Calculated properties

1. diamond(111):H at one monolayer, one H bonded to each outermost C atom, etch step (*C)3CH + HF(g) → (*C)3CF + H2(g) (HF replacing H), A_cell = 0.88 nm²: r²SCAN+rVV10 zero-point correction to the activation barrier (from the adsorbed state) -0.23 eV, zero-point correction to the transition-state energy (relative to the separated reactants) -0.22 eV, zero-point correction to the adsorption energy before reaction 0.01 eV, zero-point correction to the reaction energy (from the separated reactants to the separated products) -0.22 eV
2. InAs(001)-β2(2×4), clean, reaction Zn(C2H5)2(g) → ZnC2H5* + C2H5* (dissociative adsorption) at the two atoms of one dimer (bare As and bare As), top-dimer site, 2.96 nm² simulation cell: r²SCAN+rVV10 zero-point correction to the activation barrier (from the adsorbed state) -0.03 eV, zero-point correction to the transition-state energy (relative to the separated reactants) -0.03 eV, zero-point correction to the adsorption energy before reaction 0.00 eV, zero-point correction to the reaction energy (from the separated reactants to the product) 0.04 eV
3. Ge(001)-(2×1):H, reaction GeCl2(g) + H* → GeHCl2* (insertion in a surface bond) at a surface Ge atom, in-plane supercell area 2.56 nm²: r²SCAN+rVV10 zero-point correction to the activation barrier (from the adsorbed state) -0.02 eV, zero-point correction to the transition-state energy (relative to the separated reactants) -0.01 eV, zero-point correction to the adsorption energy before reaction 0.01 eV, zero-point correction to the reaction energy (from the separated reactants to the product) 0.05 eV
4. Si₀.₅Ge₀.₅(100) with OH on the Si end and H on the Ge end of every dimer, alternating sides along the dimer row, reaction O-H* + WF6 → O-WF5* + HF (first ligand exchange), in-plane supercell area 1.22 nm²: r²SCAN+rVV10 (remark: one random arrangement of the alloy) zero-point correction to the activation barrier (from the adsorbed state) -0.11 eV, zero-point correction to the transition-state energy (relative to the separated reactants) -0.04 eV, zero-point correction to the adsorption energy before reaction 0.07 eV, zero-point correction to the reaction energy (from the separated reactants to the separated products) -0.07 eV
5. amorphous Si3N4 with 4.3 F and 4.3 NH per nm², etch step (*N)SiF3 + CF4(g) → *N(CF3) + SiF4(g) (CF4 breaking the last Si-N back bond; once the site has reacted with 2 HF), at the Si that starts bonded to F at 1.57, F at 1.58, F at 1.58 and N at 1.67 Å, whose 1.67 Å bond breaks, 1.16 nm² cell: r²SCAN+rVV10 (remark: a structure isn't fully relaxed; one patch of a glass that a learned potential made; one site of one small amorphous model; the surface is metastable, as it has a lower form) zero-point correction to the activation barrier (from the adsorbed state) -0.04 eV, zero-point correction to the transition-state energy (relative to the separated reactants) -0.03 eV
6. Ru(101̄0) with a terrace F coverage of 1.1 nm⁻², etch step *Ru + *F → RuF(g) (the Ru is an adatom, and takes F from the terrace), 0.92 nm² slab cell: r²SCAN+rVV10 (remark: its electronic state is in doubt; r2SCAN+rVV10's magnetism here may be an artefact; the saddle may be that of another motion) zero-point correction to the activation barrier 0.00 eV
7. pristine (101̄0) facet of hexagonal wurtzite ZnO, etch step *OH + *OH → *O + H2O(g) (H2O forming from OH and a neighbouring OH; once the site has reacted with 2 HF), A_cell = 1.34 nm²: r²SCAN+rVV10 (remark: the initial surface may have a lower form) zero-point correction to the activation barrier -0.14 eV, zero-point correction to the reaction energy (to the separated products) -0.12 eV
8. bare (010) surface of β-Ga₂O₃, reaction NH3 → NH2* + H* (dissociative adsorption), in-plane supercell area 1.37 nm²: r²SCAN+rVV10 zero-point correction to the activation barrier (from the adsorbed state) -0.06 eV, zero-point correction to the transition-state energy (relative to the separated reactants) 0.08 eV, zero-point correction to the adsorption energy before reaction 0.14 eV, zero-point correction to the reaction energy (from the separated reactants to the product) 0.13 eV
9. clean GaAs(111)A-2×2, reaction CCl4(g) → CCl3* + Cl* (dissociative adsorption; CCl3 goes to the As atom and Cl to the Ga atom) at two bonded surface atoms (bare Ga and bare As), 1.66 nm² cell: r²SCAN+rVV10 zero-point correction to the activation barrier (from the adsorbed state) -0.03 eV, zero-point correction to the transition-state energy (relative to the separated reactants) -0.02 eV, zero-point correction to the adsorption energy before reaction 0.01 eV, zero-point correction to the reaction energy (from the separated reactants to the product) 0.00 eV
10. hydrogen-terminated silicon (111) with one Si-H bond per top-layer atom, etch step (*Si)3SiH + NF2(g) → (*Si)3Si• + NHF2(g) (NF2• taking H), A_cell = 1.15 nm²: r²SCAN+rVV10 zero-point correction to the activation barrier (from the adsorbed state) -0.05 eV, zero-point correction to the transition-state energy (relative to the separated reactants) -0.04 eV, zero-point correction to the adsorption energy before reaction 0.02 eV, zero-point correction to the reaction energy (from the separated reactants to the separated products) 0.15 eV
11. clean InN(0001)-(2×2) with In adatoms, reaction NH2N(CH3)2(g) → NH2* + N(CH3)2* (dissociative adsorption; NH2 goes to the In rest atom and N(CH3)2 to the In adatom) at an adatom and the nearest rest atom (bare In and bare In), in-plane supercell area 1.30 nm²: r²SCAN+rVV10 (remark: its electronic state is in doubt; the surface has already gained unpaired spins) zero-point correction to the activation barrier (from the adsorbed state) -0.11 eV, zero-point correction to the adsorption energy before reaction 0.08 eV
12. bare Nb(110), reaction Ti(NMe2)4 → Ti(NMe2)3* + NMe2* (dissociative adsorption), 1.23 nm² cell: r²SCAN+rVV10 (remark: its electronic state is in doubt) zero-point correction to the activation barrier (from the adsorbed state) 0.00 eV, zero-point correction to the transition-state energy (relative to the separated reactants) -0.06 eV, zero-point correction to the adsorption energy before reaction -0.06 eV
13. hydrogen-terminated 4H-SiC(0001) with one Si-H bond per top-layer Si atom, etch step (*C)3Si• + CF4(g) → (*C)3SiF + CF3(g) (the dangling bond taking F from CF4), A_cell = 0.98 nm²: r²SCAN+rVV10 (remark: on the hexagonally stacked one of this polytype's two terraces) zero-point correction to the activation barrier (from the adsorbed state) -0.07 eV, zero-point correction to the transition-state energy (relative to the separated reactants) -0.06 eV, zero-point correction to the adsorption energy before reaction 0 eV, zero-point correction to the reaction energy (from the separated reactants to the separated products) -0.04 eV
14. LiF(100), ligand transfer F* + SOCl2 → Cl* + SOFCl, which hands Cl to a top Li atom (originally bonded to 5 F), 1.18 nm² cell: r²SCAN+rVV10 zero-point correction to the activation barrier (from the adsorbed state) 0.02 eV, zero-point correction to the transition-state energy (relative to the separated reactants) 0.04 eV, zero-point correction to the adsorption energy before reaction 0.02 eV, zero-point correction to the reaction energy (from the separated reactants to the separated products) 0.01 eV
15. a-SiO₂ at a surface coverage of 4.1 OH/nm², reaction O-H* + O-Y(OH)2* → (O)2Y(OH)* + H2O (condensation; following O-H* + YCp3 → O-Y(C5H5)2* + CpH and then O-Y(C5H5)2* + H2O → O-Y(C5H5)(OH)* + CpH and then O-Y(C5H5)(OH)* + H2O → O-Y(OH)2* + CpH; the grafted Y is bonded to two O and one OH of the surface), A_cell = 1.45 nm²: r²SCAN+rVV10 (remark: a surface group had already gained or lost an atom, unlike in the equation; one patch of a glass that a learned potential made; the starting fragment isn't quite the equation's) zero-point correction to the activation barrier (from the start of the path) -0.05 eV
16. surface-fluorinated α-Al₂O₃(0001), 10.2 F nm⁻², ligand transfer F* + Al(CH3)3 → CH3* + AlF(CH3)2, which hands CH3 to a top Al atom (originally bonded to 2 O and 2 F; already with 1 CH3 in place of as many F), 1.37 nm² slab cell: r²SCAN+rVV10 (remark: the saddle may be that of another motion; the starting surface has a lower form) zero-point correction to the activation barrier (from the adsorbed state) 0.01 eV, zero-point correction to the transition-state energy (relative to the separated reactants) 0.03 eV
17. adsorbate-free ZrN(100), etch step *Zr + *NH2 + HF(g) → *Zr-F + NH3(g) (HF turning NH2 into NH3; once the site has reacted with 2 HF), 1.36 nm² slab cell: r²SCAN+rVV10 zero-point correction to the activation barrier (from the adsorbed state) -0.03 eV, zero-point correction to the transition-state energy (relative to the separated reactants) 0.05 eV, zero-point correction to the adsorption energy before reaction 0.08 eV, zero-point correction to the reaction energy (from the separated reactants to the separated products) 0.02 eV
18. bare MgO(100), ligand transfer O* + SOF2 → O-SOF* + F*, which hands F to a top Mg atom (originally bonded to 5 O), 1.41 nm² cell: r²SCAN+rVV10 (remark: other bonds change too; the saddle may be that of another motion) zero-point correction to the activation barrier (from the adsorbed state) 0.01 eV, zero-point correction to the transition-state energy (relative to the separated reactants) 0.04 eV
19. bare Al(111), reaction W(CO)6 → W(CO)5* + CO* (dissociative adsorption), 1.10 nm² cell: r²SCAN+rVV10 zero-point correction to the activation barrier (from the adsorbed state) -0.04 eV, zero-point correction to the transition-state energy (relative to the separated reactants) -0.03 eV, zero-point correction to the adsorption energy before reaction 0.00 eV, zero-point correction to the reaction energy (from the separated reactants to the product) -0.03 eV
20. monolayer WSe2, etch step ClF3(g) → ClF2 (near the surface, with no covalent bond to it) + F (on 1 Se), where the ClF2 is held as an anion (ClF3 breaking its Cl-F bond), A_cell = 1.51 nm²: r²SCAN+rVV10 zero-point correction to the activation barrier (from the adsorbed state) -0.02 eV, zero-point correction to the transition-state energy (relative to the separated reactants) -0.03 eV, zero-point correction to the adsorption energy before reaction 0 eV, zero-point correction to the reaction energy (from the separated reactants to the product) -0.02 eV
21. bare W(110), reaction TiCl2* → TiCl* + Cl* (further dissociation; following TiCl4 → TiCl3* + Cl* and then TiCl3* → TiCl2* + Cl*; the grafted Ti is bonded to four W of the surface), 1.13 nm² cell: r²SCAN+rVV10 zero-point correction to the activation barrier -0.01 eV, zero-point correction to the reaction energy 0.00 eV
22. (100)-oriented β-ZrF₄ surface, ligand transfer F* + TiCl4 → Cl* + TiFCl3, which hands Cl to a top Zr atom (originally bonded to 6 F; already with 1 Cl in place of as many F), 1.54 nm² slab cell: r²SCAN+rVV10 zero-point correction to the activation barrier (from the adsorbed state) 0.00 eV, zero-point correction to the transition-state energy (relative to the separated reactants) 0.03 eV, zero-point correction to the adsorption energy before reaction 0.03 eV, zero-point correction to the reaction energy (from the separated reactants to the separated products) 0.00 eV
23. TaN(0001) (θ phase), NH-terminated with every next-layer N site filled by NH, reaction N-Ta(NtBu)(NEt2)2* + NH2 → N-Ta(NtBu)(NEt2)(NEtCHMe)* + NH3 (hydrogen abstraction by a radical; following N-H* + Ta(NtBu)(NEt2)3 → N-Ta(NtBu)(NEt2)2* + HNEt2; the grafted Ta is bonded to one N of the surface), in-plane supercell area 0.89 nm²: r²SCAN+rVV10 zero-point correction to the activation barrier (from the adsorbed state) -0.04 eV
24. clean Rh(111), reaction NMe2* → NMe* + CH3* (ligand's decomposition on a metal; following HNMe2 → NMe2* + H), in-plane supercell area 0.99 nm²: r²SCAN+rVV10 (remark: r2SCAN+rVV10's magnetism here may be an artefact) zero-point correction to the activation barrier -0.08 eV, zero-point correction to the reaction energy -0.07 eV
25. clean Mo(110), reaction Ti(NMe2)3* → Ti(NMe2)2* + NMe2* (further dissociation; following Ti(NMe2)4 → Ti(NMe2)3* + NMe2*; the grafted Ti is bonded to four Mo of the surface), in-plane supercell area 1.12 nm²: r²SCAN+rVV10 zero-point correction to the activation barrier -0.04 eV, zero-point correction to the reaction energy -0.02 eV
26. amorphous Si₂N₂O surface with 1.7 NH₂/nm², 3.4 OH/nm² and 3.4 NH/nm², etch step (*NH)2(*O)Si(OH) + H2O(g) → (*NH)2Si(OH)2 + *OH (H2O breaking the Si-O back bond), attack on the 1.66 Å bond of the Si with pre-reaction bonds to O (1.62, 1.66 Å) and N (1.70, 1.73 Å), in a cell of 1.18 nm²: r²SCAN+rVV10 (remark: one patch of a glass that a learned potential made; one site of one small amorphous model; the surface is metastable, as it has a lower form) zero-point correction to the activation barrier (from the adsorbed state) -0.07 eV, zero-point correction to the transition-state energy (relative to the separated reactants) 0.02 eV, zero-point correction to the adsorption energy before reaction 0.09 eV
27. hydroxylated hexagonal La₂O₃(0001) at a coverage of 10.0 OH per nm², reaction O-AlMe2* + H2O → O-AlMe(OH)* + CH4 (co-reactant's ligand exchange; following O-H* + AlMe3 → O-AlMe2* + CH4; the grafted Al is bonded to one O and one OH of the surface), in-plane supercell area 1.20 nm²: r²SCAN+rVV10 zero-point correction to the activation barrier (from the adsorbed state) -0.10 eV, zero-point correction to the transition-state energy (relative to the separated reactants) 0.01 eV, zero-point correction to the adsorption energy before reaction 0.11 eV, zero-point correction to the reaction energy (from the separated reactants to the separated products) 0.03 eV
28. Ta(110) with 0.8 Cl per nm² on its terrace, etch step *TaO + *Cl → TaOCl(g) (the Ta is an adatom, and takes Cl from the terrace), 1.23 nm² cell: r²SCAN+rVV10 zero-point correction to the activation barrier (from the start of the path) -0.01 eV
29. GaSb(110) clean surface, reaction PH3(g) → PH2* + H* (dissociative adsorption; PH2 goes to the Ga atom and H to the Sb atom) at two bonded surface atoms (bare Ga and bare Sb), in-plane supercell area 1.58 nm²: r²SCAN+rVV10 zero-point correction to the activation barrier (from the adsorbed state) -0.12 eV, zero-point correction to the transition-state energy (relative to the separated reactants) -0.05 eV, zero-point correction to the adsorption energy before reaction 0.07 eV, zero-point correction to the reaction energy (from the separated reactants to the product) -0.01 eV
30. AlN(101̄0) clean surface, reaction Ga(C2H5)3(g) → Ga(C2H5)2* + C2H5* (dissociative adsorption; Ga(C2H5)2 goes to the N atom and C2H5 to the Al atom) at two top atoms that face each other across a trough (bare Al and bare N), in-plane supercell area 1.23 nm²: r²SCAN+rVV10 zero-point correction to the activation barrier (from the adsorbed state) -0.04 eV, zero-point correction to the transition-state energy (relative to the separated reactants) -0.04 eV, zero-point correction to the adsorption energy before reaction 0.00 eV, zero-point correction to the reaction energy (from the separated reactants to the product) -0.03 eV
31. adsorbate-free InP(001)-2×4 with mixed dimers, reaction SbH3(g) → SbH2* + H* (dissociative adsorption; SbH2 goes to the In atom and H to the P atom) at the two atoms of one dimer (bare In and bare P), A_cell = 2.77 nm²: r²SCAN+rVV10 zero-point correction to the activation barrier (from the adsorbed state) -0.09 eV, zero-point correction to the transition-state energy (relative to the separated reactants) -0.07 eV, zero-point correction to the adsorption energy before reaction 0.02 eV, zero-point correction to the reaction energy (from the separated reactants to the product) 0.05 eV
32. LaF₃ (0001) surface, ligand transfer F* + BCl3 → Cl* + BFCl2, which hands Cl to a top La atom (originally bonded to 9 F; already with 2 Cl in place of as many F), 1.33 nm² slab cell: r²SCAN+rVV10 (remark: other bonds change too; the saddle may be that of another motion) zero-point correction to the activation barrier (from the adsorbed state) 0.00 eV, zero-point correction to the transition-state energy (relative to the separated reactants) 0.04 eV